Computed values

Compound & Space group & Method & Remark & Energy of mixing ΔE$_{mix}$ (reference states: HfCl$_{4}$ and ZrCl$_{4}$, both in space group P2/c) [meV per atom] \\
\hline
HfZrCl8 & P2 & PBE0 & doubtful: it includes the strain energy of another functional's geometry & -0.129 \\